Relaxed structures from a DFT study of these cases:
- H2 adsorbed on amorphous TiO2 with 4.1 OH per nm², carrying the product of O-H* + Ru(chd)(CO)3 → O-Ru(CO)3(chd·H)*
- the reaction Ru(CO)3(chd·H)* + H2 → RuH(CO)3* + chd·H2 on amorphous TiO2 with 4.1 OH per nm², carrying the product of O-H* + Ru(chd)(CO)3 → O-Ru(CO)3(chd·H)*
- the reaction Ru(CO)3(chd·H)* + H2 → RuH(CO)3(chd·H)* + H* (with that H on an atom that held the fragment) on amorphous TiO2 with 4.1 OH per nm², carrying the product of O-H* + Ru(chd)(CO)3 → O-Ru(CO)3(chd·H)*
- the reaction Ru(CO)3(chd·H)* + H2 → Ru(CO)2(chd·H)(H2)* + CO on amorphous TiO2 with 4.1 OH per nm², carrying the product of O-H* + Ru(chd)(CO)3 → O-Ru(CO)3(chd·H)*

They can include metastable forms and reference structures, such as a clean host or a free molecule. Learned potentials proposed many of the starting structures, and made any amorphous part.

A slab (C9H16O78RuTi36), relaxed in r2SCAN+rVV10 with the first 47 atoms held:
140
Lattice="13 0 0 -6.5 11.2583 0 0 0 30" pbc="T T F"
O 7.145 3.862 6
O -3.152 5.491 6.403
O 4.19 3.112 6.476
O 3.922 0.177 6.751
Ti 8.773 4.061 6.781
O -2.293 8.465 6.923
O 9.6 2.466 7.042
Ti 5.65 3.967 7.07
Ti -2.344 6.75 7.476
Ti 3.905 1.723 7.724
O 5.365 5.664 7.66
Ti -2.189 10.043 7.885
O -0.652 6.258 7.987
Ti 9.406 1.253 8.396
O 8.118 4.448 8.43
O 4.618 8.38 8.356
O 4.009 11.092 8.418
O 5.609 2.754 8.466
O 7.615 0.843 8.588
O 2.293 1.978 8.579
O -0.467 9.516 8.633
O -3.709 9.711 8.83
Ti 5.281 6.845 9.042
O 4.681 0.531 9.054
O -3.212 6.684 9.059
O 7.301 7.459 9.077
O 1.489 4.777 9.332
O 6.505 10.214 9.358
Ti 4.756 9.804 9.48
Ti 6.247 1.338 9.596
Ti 8.244 5.801 9.605
Ti 0.102 5.889 9.558
Ti -5.104 9.102 9.731
O 9.808 2.031 9.946
O 3.756 6.204 9.909
Ti 1.299 1.832 10.098
Ti 0.307 9.35 10.187
O 2.165 9.78 10.227
O -0.526 1.768 10.281
O 6.402 5.481 10.282
O 0.693 7.411 10.531
Ti 2.87 4.807 10.566
O -1.097 5.112 10.661
O 4.293 3.589 10.766
O 5.373 8.192 10.752
O -0.17 11.157 10.923
O 1.778 0.325 10.963
O 6.779 2.567 11.075
Ti 10.989 1.423 11.199
O 8.901 5.034 11.152
O -1.405 8.991 11.23
O 1.808 3.083 11.338
O 4.391 10.721 11.281
Ti 5.808 4.259 11.446
O -4.389 8.783 11.44
Ti -2.454 4.952 11.837
Ti 2.664 10.11 11.96
O 10.701 3.058 12.148
O 1.962 5.509 12.106
O 8.769 0.716 12.157
Ti 1.499 7.29 12.306
Ti -2.812 8.576 12.332
O 4.687 5.576 12.377
Ti 5.076 7.495 12.358
O 3.121 8.126 12.366
O 0.93 9.359 12.426
O -2.457 6.76 12.529
Ti -0.764 10.426 12.606
Ti 2.133 0.077 12.727
Ti 7.461 1.832 12.673
O -2.704 10.648 12.712
O 6.8 6.984 12.983
O 11.895 1.186 13.09
Ti 1.873 3.402 13.204
O 6.348 3.888 13.321
O 6.272 0.726 13.486
O 5.443 8.962 13.471
O 2.159 1.649 13.571
O -5.607 10.35 13.646
O -2.216 4.749 13.796
O -1.231 9.089 13.829
Ti -1.456 3.001 13.881
O 0.262 3.667 13.947
O 0.492 6.922 13.851
Ti 5.387 10.789 13.91
H 0.257 5.991 13.996
Ti 7.316 8.361 14.011
O 3.453 10.471 14.026
O 8.392 2.58 14.128
O -3.793 8.171 14.07
O 3.255 4.015 14.231
Ti 4.784 4.939 14.204
Ti -2.938 6.434 14.442
O 4.39 6.666 14.693
H 7.133 0.351 14.921
O 8.521 5.583 15.026
Ti 7.492 4.127 15.055
Ti -0.499 8.371 15.337
O 10.793 2.422 15.399
O 1.335 8.87 15.476
O 7.833 0.331 15.605
O -1.668 6.868 15.577
Ti 2.675 10.008 15.648
O 5.72 11.119 15.641
O 5.869 4.591 15.699
O 6.745 8.081 15.695
Ti 9.08 1.851 15.791
H 1.09 1.611 15.868
H 3.539 1.96 15.999
H -2.984 10.869 15.995
Ti 5.029 7.573 16.154
H 6.481 10.801 16.171
O 8.163 3.151 16.547
O 3.945 8.968 16.464
O -1.101 9.422 16.559
O 9.801 0.322 16.838
C 1.53 1.974 16.8
H 1.45 3.064 16.79
H 10.774 0.273 16.854
H 5.396 0.926 16.885
C 3.001 1.569 16.869
C 3.204 0.044 16.954
H 6.139 0.639 16.956
H -4.415 9.478 17.432
H 5.416 5.639 17.466
C -4.459 10.564 17.479
O 5.037 6.519 17.615
H 3.426 2.077 17.739
H -0.31 1.614 17.88
C 0.755 1.378 17.972
Ru -1.425 10.774 18.047
C -5.55 11.148 18.006
H 6.671 10.527 18.441
C 0.376 10.306 18.752
H 1.082 1.835 18.916
C -2.309 9.462 19.064
O 1.398 10.013 19.147
C 4.702 0.786 19.386
O -2.819 8.66 19.688
O 4.466 1.535 20.216

A slab (C9H16O78RuTi36), relaxed in r2SCAN+rVV10 with the first 47 atoms held:
140
Lattice="13 0 0 -6.5 11.2583 0 0 0 30" pbc="T T F"
O 7.145 3.862 6
O -3.152 5.491 6.403
O 4.19 3.112 6.476
O 3.922 0.177 6.751
Ti 8.773 4.061 6.781
O -2.293 8.465 6.923
O 9.6 2.466 7.042
Ti 5.65 3.967 7.07
Ti -2.344 6.75 7.476
Ti 3.905 1.723 7.724
O 5.365 5.664 7.66
Ti -2.189 10.043 7.885
O -0.652 6.258 7.987
Ti 9.406 1.253 8.396
O 8.118 4.448 8.43
O 4.618 8.38 8.356
O 4.009 11.092 8.418
O 5.609 2.754 8.466
O 7.615 0.843 8.588
O 2.293 1.978 8.579
O -0.467 9.516 8.633
O -3.709 9.711 8.83
Ti 5.281 6.845 9.042
O 4.681 0.531 9.054
O -3.212 6.684 9.059
O 7.301 7.459 9.077
O 1.489 4.777 9.332
O 6.505 10.214 9.358
Ti 4.756 9.804 9.48
Ti 6.247 1.338 9.596
Ti 8.244 5.801 9.605
Ti 0.102 5.889 9.558
Ti -5.104 9.102 9.731
O 9.808 2.031 9.946
O 3.756 6.204 9.909
Ti 1.299 1.832 10.098
Ti 0.307 9.35 10.187
O 2.165 9.78 10.227
O -0.526 1.768 10.281
O 6.402 5.481 10.282
O 0.693 7.411 10.531
Ti 2.87 4.807 10.566
O -1.097 5.112 10.661
O 4.293 3.589 10.766
O 5.373 8.192 10.752
O -0.17 11.157 10.923
O 1.778 0.325 10.963
O 6.785 2.572 11.073
Ti 10.987 1.419 11.195
O 8.897 5.034 11.154
O 1.81 3.08 11.342
O -1.384 8.983 11.268
O 4.392 10.717 11.282
Ti 5.808 4.258 11.445
O -4.383 8.754 11.43
Ti -2.457 4.949 11.831
Ti 2.662 10.115 11.961
O 10.711 3.054 12.135
O 1.961 5.513 12.104
O 8.782 0.718 12.158
Ti 1.498 7.293 12.309
Ti -2.823 8.583 12.333
O 4.689 5.584 12.375
Ti 5.067 7.499 12.358
O 3.123 8.125 12.365
O 0.934 9.356 12.434
O -2.445 6.764 12.523
Ti -0.752 10.42 12.63
Ti 2.141 0.093 12.726
Ti 7.471 1.842 12.672
O -2.705 10.638 12.704
O 6.798 6.994 12.992
O 11.903 1.179 13.091
Ti 1.871 3.404 13.211
O 6.337 3.89 13.32
O 6.276 0.743 13.472
O 5.441 8.975 13.463
O 2.142 1.654 13.594
O -5.602 10.336 13.592
O -2.237 4.737 13.781
Ti -1.449 3.002 13.87
O 0.259 3.687 13.944
O 0.494 6.924 13.86
O -1.209 9.166 13.933
Ti 5.381 10.791 13.908
H 0.252 5.993 13.993
Ti 7.326 8.374 13.998
O 3.462 10.469 14.038
O 8.399 2.606 14.12
O -3.782 8.181 14.066
O 3.255 4.024 14.228
Ti 4.786 4.94 14.202
Ti -2.935 6.424 14.417
O 4.401 6.68 14.686
H 7.123 0.384 14.957
O 8.502 5.612 14.991
Ti 7.494 4.144 15.052
H 4.633 1.096 15.383
O 10.812 2.418 15.382
Ti -0.471 8.337 15.385
O -1.653 6.817 15.544
O 1.346 8.89 15.467
O 7.877 0.356 15.577
H -2.875 10.16 15.616
H 2.301 0.053 15.654
O 5.871 4.616 15.696
O 6.739 8.188 15.706
Ti 2.676 10.032 15.672
O 5.789 11.084 15.658
Ti 9.087 1.874 15.789
Ti 5.038 7.578 16.148
H 6.209 10.32 16.086
C -3.313 10.97 16.201
C 4.162 0.885 16.346
O 8.19 3.197 16.537
O 3.972 8.981 16.464
H 3.58 1.775 16.612
H 10.831 0.342 16.8
O 9.857 0.367 16.817
O -1.124 9.153 16.761
H 6.014 0.01 17.067
C 5.229 0.672 17.426
H 5.441 5.654 17.465
C -3.8 10.495 17.55
O 5.084 6.542 17.621
H -4.815 10.115 17.608
H 5.717 1.627 17.653
O -3.727 6.525 17.797
H 1.202 9.882 17.901
C -3.114 7.466 17.979
H 1.832 10.088 18.244
Ru -2.247 9.106 18.529
C 4.613 0.158 18.704
C -3.257 11.085 18.712
C -0.644 8.357 19.299
H 5.058 0.478 19.64
H -3.832 11.131 19.63
O 0.278 7.875 19.761
C -3.103 8.918 20.169
O -3.61 8.763 21.185

A slab (C9H14O78RuTi36), relaxed in r2SCAN+rVV10 with the first 47 atoms held:
138
Lattice="13 0 0 -6.5 11.2583 0 0 0 30" pbc="T T F"
O 7.145 3.862 6
O -3.152 5.491 6.403
O 4.19 3.112 6.476
O 3.922 0.177 6.751
Ti 8.773 4.061 6.781
O -2.293 8.465 6.923
O 9.6 2.466 7.042
Ti 5.65 3.967 7.07
Ti -2.344 6.75 7.476
Ti 3.905 1.723 7.724
O 5.365 5.664 7.66
Ti -2.189 10.043 7.885
O -0.652 6.258 7.987
Ti 9.406 1.253 8.396
O 8.118 4.448 8.43
O 4.618 8.38 8.356
O 4.009 11.092 8.418
O 5.609 2.754 8.466
O 7.615 0.843 8.588
O 2.293 1.978 8.579
O -0.467 9.516 8.633
O -3.709 9.711 8.83
Ti 5.281 6.845 9.042
O 4.681 0.531 9.054
O -3.212 6.684 9.059
O 7.301 7.459 9.077
O 1.489 4.777 9.332
O 6.505 10.214 9.358
Ti 4.756 9.804 9.48
Ti 6.247 1.338 9.596
Ti 8.244 5.801 9.605
Ti 0.102 5.889 9.558
Ti -5.104 9.102 9.731
O 9.808 2.031 9.946
O 3.756 6.204 9.909
Ti 1.299 1.832 10.098
Ti 0.307 9.35 10.187
O 2.165 9.78 10.227
O -0.526 1.768 10.281
O 6.402 5.481 10.282
O 0.693 7.411 10.531
Ti 2.87 4.807 10.566
O -1.097 5.112 10.661
O 4.293 3.589 10.766
O 5.373 8.192 10.752
O -0.17 11.157 10.923
O 1.778 0.325 10.963
O 6.77 2.562 11.074
Ti 10.989 1.423 11.198
O 8.899 5.032 11.151
O -1.406 8.984 11.237
O 1.805 3.083 11.34
O 4.39 10.72 11.283
Ti 5.809 4.26 11.444
O -4.395 8.773 11.436
Ti -2.456 4.953 11.836
Ti 2.664 10.103 11.947
O 8.77 0.704 12.143
O 1.973 5.514 12.097
O 10.69 3.055 12.153
Ti 1.503 7.292 12.3
Ti -2.827 8.574 12.33
O 4.704 5.593 12.377
Ti 5.081 7.512 12.368
O 3.125 8.139 12.372
O 0.926 9.342 12.409
O -2.464 6.76 12.528
Ti -0.77 10.399 12.618
Ti 2.138 0.091 12.735
Ti 7.441 1.791 12.661
O -2.709 10.635 12.712
O 6.804 7.015 12.982
O 11.914 1.197 13.079
Ti 1.873 3.402 13.205
O 6.357 3.891 13.317
O 6.283 0.686 13.505
O 5.427 8.985 13.495
O 2.154 1.656 13.59
O -5.611 10.364 13.64
O -2.206 4.753 13.79
O 0.456 6.848 13.804
Ti -1.456 3.007 13.879
H 0.21 5.914 13.909
O -1.22 9.096 13.865
Ti 5.389 10.819 13.926
O 0.261 3.678 13.952
Ti 7.316 8.384 14.02
O 8.341 2.497 14.15
O -3.793 8.177 14.066
O 3.462 10.566 14.082
O 3.268 4.032 14.197
Ti 4.799 4.948 14.2
Ti -2.942 6.438 14.44
O 4.412 6.673 14.7
Ti 7.493 4.11 15.046
O 8.518 5.564 14.994
H 7.025 0.306 15.06
O 1.471 8.773 15.249
Ti -0.393 8.275 15.283
O 10.757 2.424 15.38
O -1.673 6.869 15.57
O 5.886 4.592 15.696
O 6.763 8.078 15.701
Ti 2.684 9.971 15.657
O 5.79 11.186 15.656
O 7.666 0.257 15.802
H 5.057 0.95 15.831
Ti 9.068 1.829 15.796
H -6.298 11.081 15.969
H 2.759 2.624 16.131
Ti 5.053 7.568 16.167
H -2.805 10.079 16.299
O 8.201 3.156 16.545
O 3.964 8.97 16.469
O -0.691 9.345 16.585
C -3.007 11.06 16.715
O 9.811 0.331 16.825
C 4.63 0.744 16.824
H 10.784 0.299 16.853
C 2.254 0.072 17.158
C 2.837 2.483 17.211
H -4.97 10.514 17.174
H 0.832 1.667 17.27
H 4.979 2.817 17.334
H 5.433 5.637 17.523
C 4.255 2.03 17.558
O 5.04 6.516 17.622
Ru -0.076 10.971 17.645
C 1.832 1.423 17.65
H 2.619 3.445 17.683
C 1.427 9.96 18.482
C 6.932 1.265 18.585
H 4.29 1.868 18.642
H 1.734 1.416 18.745
C -1.212 10.559 19.037
O 7.219 2.16 19.233
O 2.091 9.437 19.245
O -1.925 10.317 19.894

A slab (C9H16O78RuTi36), relaxed in r2SCAN+rVV10 with the first 47 atoms held:
140
Lattice="13 0 0 -6.5 11.2583 0 0 0 30" pbc="T T F"
O 7.145 3.862 6
O -3.152 5.491 6.403
O 4.19 3.112 6.476
O 3.922 0.177 6.751
Ti 8.773 4.061 6.781
O -2.293 8.465 6.923
O 9.6 2.466 7.042
Ti 5.65 3.967 7.07
Ti -2.344 6.75 7.476
Ti 3.905 1.723 7.724
O 5.365 5.664 7.66
Ti -2.189 10.043 7.885
O -0.652 6.258 7.987
Ti 9.406 1.253 8.396
O 8.118 4.448 8.43
O 4.618 8.38 8.356
O 4.009 11.092 8.418
O 5.609 2.754 8.466
O 7.615 0.843 8.588
O 2.293 1.978 8.579
O -0.467 9.516 8.633
O -3.709 9.711 8.83
Ti 5.281 6.845 9.042
O 4.681 0.531 9.054
O -3.212 6.684 9.059
O 7.301 7.459 9.077
O 1.489 4.777 9.332
O 6.505 10.214 9.358
Ti 4.756 9.804 9.48
Ti 6.247 1.338 9.596
Ti 8.244 5.801 9.605
Ti 0.102 5.889 9.558
Ti -5.104 9.102 9.731
O 9.808 2.031 9.946
O 3.756 6.204 9.909
Ti 1.299 1.832 10.098
Ti 0.307 9.35 10.187
O 2.165 9.78 10.227
O -0.526 1.768 10.281
O 6.402 5.481 10.282
O 0.693 7.411 10.531
Ti 2.87 4.807 10.566
O -1.097 5.112 10.661
O 4.293 3.589 10.766
O 5.373 8.192 10.752
O -0.17 11.157 10.923
O 1.778 0.325 10.963
O 6.784 2.571 11.073
Ti 10.987 1.421 11.196
O 8.902 5.038 11.155
O 1.81 3.079 11.343
O -1.389 8.985 11.258
O 4.392 10.72 11.282
Ti 5.808 4.257 11.444
O -4.378 8.755 11.429
Ti -2.454 4.952 11.837
Ti 2.66 10.119 11.963
O 10.712 3.056 12.141
O 1.958 5.512 12.103
O 8.777 0.724 12.159
Ti 1.497 7.291 12.309
Ti -2.817 8.58 12.334
O 4.686 5.579 12.375
Ti 5.063 7.494 12.355
O 3.122 8.123 12.362
O 0.934 9.361 12.435
O -2.438 6.762 12.534
Ti -0.756 10.427 12.622
Ti 2.135 0.086 12.725
Ti 7.468 1.847 12.677
O -2.707 10.642 12.704
O 6.794 6.983 12.993
O 11.897 1.178 13.095
Ti 1.863 3.396 13.212
O 6.343 3.889 13.319
O 6.271 0.746 13.472
O 5.434 8.963 13.467
O 2.123 1.645 13.594
O -5.614 10.326 13.583
O -2.246 4.734 13.796
Ti -1.46 2.999 13.881
O 0.249 3.68 13.948
O 0.504 6.936 13.866
O -1.217 9.152 13.904
Ti 5.382 10.784 13.9
H 0.266 6.006 14.012
Ti 7.319 8.362 14
O 3.455 10.458 14.018
O 8.399 2.606 14.128
O -3.789 8.174 14.066
O 3.254 4.01 14.222
Ti 4.783 4.932 14.2
Ti -2.934 6.428 14.432
O 4.391 6.667 14.689
H 7.12 0.381 14.946
O 8.507 5.616 15.022
Ti 7.498 4.146 15.059
H 4.406 1.081 15.268
O 10.803 2.397 15.393
Ti -0.485 8.366 15.382
O 1.338 8.893 15.514
O 7.875 0.348 15.566
O -1.65 6.838 15.554
H -2.979 10.112 15.639
O 5.87 4.609 15.695
O 6.731 8.173 15.707
Ti 2.682 10.026 15.654
O 5.769 11.067 15.653
H -4.358 11.195 15.7
Ti 9.077 1.865 15.798
H 6.178 10.299 16.085
Ti 5.03 7.564 16.151
C -3.429 10.923 16.214
C 3.989 0.892 16.26
H 3.372 1.762 16.51
O 8.183 3.191 16.543
O 3.97 8.973 16.457
O -1.158 9.244 16.704
O 9.813 0.332 16.842
H 5.922 0.159 16.936
H 10.784 0.304 16.875
C 5.112 0.791 17.297
H 5.549 1.783 17.461
H 5.429 5.639 17.469
O 5.068 6.525 17.622
C -3.825 10.478 17.602
H -4.808 10.034 17.723
O -3.422 6.517 18.013
C -2.884 7.511 18.143
C 4.583 0.296 18.622
Ru -2.119 9.245 18.56
C -3.265 11.145 18.711
H 8.133 0.431 18.935
C -0.354 8.763 19.171
H 7.634 0.692 19.42
H 5.045 0.687 19.521
O 0.71 8.496 19.477
H -3.797 11.194 19.655
C -2.809 9.082 20.28
O -3.211 8.946 21.345

A slab (C9H14O78RuTi36), relaxed in r2SCAN+rVV10 with the first 47 atoms held:
138
Lattice="13 0 0 -6.5 11.2583 0 0 0 30" pbc="T T F"
O 7.145 3.862 6
O -3.152 5.491 6.403
O 4.19 3.112 6.476
O 3.922 0.177 6.751
Ti 8.773 4.061 6.781
O -2.293 8.465 6.923
O 9.6 2.466 7.042
Ti 5.65 3.967 7.07
Ti -2.344 6.75 7.476
Ti 3.905 1.723 7.724
O 5.365 5.664 7.66
Ti -2.189 10.043 7.885
O -0.652 6.258 7.987
Ti 9.406 1.253 8.396
O 8.118 4.448 8.43
O 4.618 8.38 8.356
O 4.009 11.092 8.418
O 5.609 2.754 8.466
O 7.615 0.843 8.588
O 2.293 1.978 8.579
O -0.467 9.516 8.633
O -3.709 9.711 8.83
Ti 5.281 6.845 9.042
O 4.681 0.531 9.054
O -3.212 6.684 9.059
O 7.301 7.459 9.077
O 1.489 4.777 9.332
O 6.505 10.214 9.358
Ti 4.756 9.804 9.48
Ti 6.247 1.338 9.596
Ti 8.244 5.801 9.605
Ti 0.102 5.889 9.558
Ti -5.104 9.102 9.731
O 9.808 2.031 9.946
O 3.756 6.204 9.909
Ti 1.299 1.832 10.098
Ti 0.307 9.35 10.187
O 2.165 9.78 10.227
O -0.526 1.768 10.281
O 6.402 5.481 10.282
O 0.693 7.411 10.531
Ti 2.87 4.807 10.566
O -1.097 5.112 10.661
O 4.293 3.589 10.766
O 5.373 8.192 10.752
O -0.17 11.157 10.923
O 1.778 0.325 10.963
O 6.785 2.572 11.073
Ti 10.987 1.419 11.194
O 8.898 5.034 11.154
O 1.807 3.084 11.338
O -1.382 8.983 11.28
O 4.392 10.719 11.278
Ti 5.809 4.256 11.444
O -4.385 8.752 11.432
Ti -2.457 4.949 11.832
Ti 2.661 10.125 11.963
O 10.714 3.053 12.135
O 1.96 5.51 12.107
O 8.78 0.723 12.161
Ti 1.505 7.297 12.306
Ti -2.828 8.585 12.335
O 4.691 5.585 12.375
Ti 5.072 7.499 12.358
O 3.129 8.123 12.364
O 0.939 9.357 12.436
O -2.444 6.765 12.527
Ti -0.751 10.424 12.635
Ti 2.138 0.094 12.727
Ti 7.467 1.849 12.68
O -2.709 10.632 12.71
O 6.803 6.989 12.998
O 11.902 1.179 13.096
Ti 1.857 3.418 13.205
O 6.344 3.893 13.318
O 6.266 0.756 13.468
O 5.454 8.976 13.459
O 2.114 1.662 13.577
O -5.592 10.34 13.614
O -2.265 4.727 13.784
Ti -1.462 2.999 13.877
O 0.243 3.695 13.943
O 0.513 6.937 13.868
Ti 5.386 10.792 13.912
H 0.262 6.008 14.002
Ti 7.328 8.37 14.004
O -1.181 9.194 13.962
O 3.466 10.461 14.023
O 8.399 2.611 14.128
O -3.774 8.189 14.073
O 3.256 4.012 14.22
Ti 4.785 4.938 14.2
Ti -2.934 6.426 14.418
O 4.399 6.676 14.688
H 7.104 0.37 14.981
O 8.513 5.625 15.038
Ti 7.502 4.153 15.059
H 3.938 1.43 15.211
O 10.801 2.401 15.389
Ti -0.446 8.332 15.396
H -2.086 11.012 15.414
O -1.626 6.801 15.518
O 1.367 8.883 15.517
O 7.882 0.344 15.568
O 5.875 4.621 15.691
O 6.744 8.177 15.709
Ti 2.694 10.031 15.665
O 5.768 11.079 15.665
Ti 9.074 1.865 15.8
H -4.487 11.183 15.864
C 4.062 0.64 15.955
H 6.166 10.31 16.106
Ti 5.042 7.565 16.154
O 8.174 3.19 16.542
O 3.994 8.982 16.46
C 2.712 0.335 16.596
H 5.862 1.727 16.694
O 9.819 0.344 16.846
O -1.123 9.084 16.795
H 10.79 0.323 16.879
C 5.073 1.039 16.978
H 2.27 1.269 16.961
H -3.656 9.589 17.356
H 5.41 5.638 17.5
O 5.081 6.54 17.633
C -3.684 10.674 17.817
O -2.939 5.793 18.038
C -2.64 6.891 18.026
C 5.027 0.581 18.234
H -4.624 10.642 18.371
Ru -2.283 8.797 18.461
C -2.52 10.945 18.718
H 5.776 0.893 18.954
C -0.765 8.525 19.516
H -2.784 11.123 19.756
C -3.378 8.597 19.964
O 0.176 8.366 20.144
O -4.05 8.488 20.884

A slab (C3H6O78RuTi36), relaxed in r2SCAN+rVV10 with the first 47 atoms held:
124
Lattice="13 0 0 -6.5 11.2583 0 0 0 30" pbc="T T F"
O 7.145 3.862 6
O -3.152 5.491 6.403
O 4.19 3.112 6.476
O 3.922 0.177 6.751
Ti 8.773 4.061 6.781
O -2.293 8.465 6.923
O 9.6 2.466 7.042
Ti 5.65 3.967 7.07
Ti -2.344 6.75 7.476
Ti 3.905 1.723 7.724
O 5.365 5.664 7.66
Ti -2.189 10.043 7.885
O -0.652 6.258 7.987
Ti 9.406 1.253 8.396
O 8.118 4.448 8.43
O 4.618 8.38 8.356
O 4.009 11.092 8.418
O 5.609 2.754 8.466
O 7.615 0.843 8.588
O 2.293 1.978 8.579
O -0.467 9.516 8.633
O -3.709 9.711 8.83
Ti 5.281 6.845 9.042
O 4.681 0.531 9.054
O -3.212 6.684 9.059
O 7.301 7.459 9.077
O 1.489 4.777 9.332
O 6.505 10.214 9.358
Ti 4.756 9.804 9.48
Ti 6.247 1.338 9.596
Ti 8.244 5.801 9.605
Ti 0.102 5.889 9.558
Ti -5.104 9.102 9.731
O 9.808 2.031 9.946
O 3.756 6.204 9.909
Ti 1.299 1.832 10.098
Ti 0.307 9.35 10.187
O 2.165 9.78 10.227
O -0.526 1.768 10.281
O 6.402 5.481 10.282
O 0.693 7.411 10.531
Ti 2.87 4.807 10.566
O -1.097 5.112 10.661
O 4.293 3.589 10.766
O 5.373 8.192 10.752
O -0.17 11.157 10.923
O 1.778 0.325 10.963
O 6.78 2.57 11.076
Ti 10.988 1.422 11.196
O 8.902 5.039 11.155
O 1.808 3.078 11.346
O -1.389 8.986 11.257
O 4.386 10.723 11.275
Ti 5.807 4.26 11.445
O -4.386 8.757 11.431
Ti -2.454 4.949 11.836
Ti 2.661 10.125 11.961
O 10.706 3.053 12.145
O 1.959 5.516 12.099
O 8.768 0.723 12.162
Ti 1.505 7.294 12.302
Ti -2.823 8.575 12.326
O 4.683 5.589 12.367
Ti 5.068 7.504 12.36
O 3.123 8.132 12.362
O 0.931 9.361 12.43
O -2.433 6.76 12.529
Ti -0.754 10.429 12.615
Ti 2.142 0.086 12.731
Ti 7.457 1.845 12.682
O -2.703 10.622 12.72
O 6.793 6.987 12.996
O 11.906 1.178 13.091
Ti 1.871 3.391 13.216
O 6.337 3.901 13.318
O 6.254 0.744 13.47
O 5.452 8.985 13.459
O 2.157 1.643 13.598
O -5.588 10.341 13.629
O -2.235 4.737 13.791
Ti -1.459 2.995 13.882
O 0.508 6.915 13.861
O -1.192 9.133 13.912
Ti 5.394 10.798 13.921
O 0.256 3.669 13.95
H 0.267 5.984 13.994
Ti 7.324 8.366 14.006
O 3.461 10.479 14.025
O 8.378 2.606 14.132
O -3.782 8.172 14.053
O 3.253 4.03 14.22
Ti 4.781 4.956 14.194
Ti -2.919 6.429 14.431
O 4.383 6.695 14.669
H 7.081 0.376 14.994
O 8.526 5.621 15.026
Ti 7.495 4.164 15.057
Ti -0.439 8.326 15.337
O 10.78 2.405 15.383
O -1.619 6.828 15.544
O 1.359 8.882 15.456
O 7.846 0.35 15.597
O 5.876 4.659 15.686
O 6.735 8.146 15.7
Ti 2.681 10.045 15.651
O 5.759 11.129 15.66
Ti 9.055 1.872 15.804
Ti 5.022 7.579 16.142
H 6.224 10.456 16.178
O 3.972 8.998 16.445
O 8.172 3.21 16.542
H -3.462 8.632 16.508
O -1.083 9.218 16.728
O 9.802 0.349 16.842
H 10.773 0.331 16.883
H 5.388 5.66 17.495
O 5.026 6.55 17.619
Ru -2.777 9.497 17.678
C -4.513 10.102 18.015
O -5.601 10.45 18.122
C -3.225 8.032 18.658
C -1.867 10.599 19.146
O -3.478 7.081 19.24
O -1.478 11.148 20.057

A slab (C3H6O78RuTi36), relaxed in r2SCAN+rVV10 with the first 47 atoms held:
124
Lattice="13 0 0 -6.5 11.2583 0 0 0 30" pbc="T T F"
O 7.145 3.862 6
O -3.152 5.491 6.403
O 4.19 3.112 6.476
O 3.922 0.177 6.751
Ti 8.773 4.061 6.781
O -2.293 8.465 6.923
O 9.6 2.466 7.042
Ti 5.65 3.967 7.07
Ti -2.344 6.75 7.476
Ti 3.905 1.723 7.724
O 5.365 5.664 7.66
Ti -2.189 10.043 7.885
O -0.652 6.258 7.987
Ti 9.406 1.253 8.396
O 8.118 4.448 8.43
O 4.618 8.38 8.356
O 4.009 11.092 8.418
O 5.609 2.754 8.466
O 7.615 0.843 8.588
O 2.293 1.978 8.579
O -0.467 9.516 8.633
O -3.709 9.711 8.83
Ti 5.281 6.845 9.042
O 4.681 0.531 9.054
O -3.212 6.684 9.059
O 7.301 7.459 9.077
O 1.489 4.777 9.332
O 6.505 10.214 9.358
Ti 4.756 9.804 9.48
Ti 6.247 1.338 9.596
Ti 8.244 5.801 9.605
Ti 0.102 5.889 9.558
Ti -5.104 9.102 9.731
O 9.808 2.031 9.946
O 3.756 6.204 9.909
Ti 1.299 1.832 10.098
Ti 0.307 9.35 10.187
O 2.165 9.78 10.227
O -0.526 1.768 10.281
O 6.402 5.481 10.282
O 0.693 7.411 10.531
Ti 2.87 4.807 10.566
O -1.097 5.112 10.661
O 4.293 3.589 10.766
O 5.373 8.192 10.752
O -0.17 11.157 10.923
O 1.778 0.325 10.963
O 6.775 2.568 11.068
Ti 10.987 1.421 11.198
O 8.91 5.036 11.153
O -1.404 8.982 11.229
O 1.809 3.079 11.345
O 4.39 10.721 11.277
Ti 5.808 4.26 11.443
O -4.388 8.771 11.434
Ti -2.449 4.955 11.845
Ti 2.664 10.105 11.951
O 8.782 0.717 12.136
O 1.973 5.517 12.098
O 10.706 3.056 12.157
Ti 1.496 7.29 12.304
Ti -2.814 8.574 12.327
O 4.7 5.588 12.381
Ti 5.068 7.51 12.363
O 3.123 8.138 12.373
O 0.929 9.351 12.413
O -2.449 6.758 12.54
Ti -0.767 10.408 12.617
Ti 2.135 0.077 12.729
Ti 7.457 1.808 12.653
O -2.706 10.638 12.703
O 6.792 7.014 12.989
O 11.903 1.179 13.098
Ti 1.877 3.383 13.214
O 6.367 3.895 13.31
O 6.301 0.697 13.489
O 5.416 8.992 13.483
O 2.147 1.638 13.591
O -5.609 10.345 13.633
O -2.216 4.746 13.814
O 0.458 6.877 13.812
O -1.224 9.088 13.842
Ti -1.456 3.002 13.888
O 0.259 3.666 13.947
H 0.23 5.943 13.945
Ti 5.386 10.804 13.94
Ti 7.318 8.381 14.016
O 8.359 2.516 14.145
O -3.797 8.176 14.064
O 3.43 10.542 14.062
O 3.273 4.011 14.209
Ti 4.801 4.931 14.201
Ti -2.93 6.45 14.451
O 4.406 6.657 14.706
H 7.063 0.353 14.963
Ti 7.51 4.129 15.038
O 8.513 5.6 14.996
Ti -0.433 8.342 15.323
O 1.438 8.79 15.322
O 10.777 2.371 15.387
O -1.679 6.903 15.596
O 7.657 0.292 15.747
O 5.902 4.592 15.689
O 6.729 8.141 15.709
Ti 2.684 9.974 15.653
O 5.749 11.101 15.691
Ti 9.07 1.834 15.795
H 6.261 10.416 16.149
H 5.026 0.656 16.207
Ti 5.04 7.543 16.174
O 8.247 3.189 16.535
O 3.961 8.955 16.468
O -0.777 9.483 16.545
O 9.74 0.306 16.861
H 10.708 0.282 16.945
Ru 6.063 0.095 17.329
H 5.419 5.618 17.585
O 5.058 6.514 17.644
C 6.117 1.869 17.952
O 6.004 2.92 18.384
C -1.951 11.116 18.355
C 0.857 10.65 18.71
O -2.913 10.96 18.949
O 1.507 10.316 19.578
